| Crystal | Space group | Functional | Single-crystal elastic constant C44 [GPa] | ν (Hill average) | v_L (polycrystal) [km/s] | v_t (polycrystal) [km/s] | Debye temperature derived from elastic moduli [K] |
|---|---|---|---|---|---|---|---|
| TcCuF₆ | R3̄, #148 | PET-MAD-S 1.6 (machine-learned potential) | 17.32 | 0.305 | 3.425 | 1.815 | 263.0 |
| MgTaCo6 | P4/mmm | EAM (force field) | 87.95 | 0.343 | 5.377 | 2.627 | 371.7 |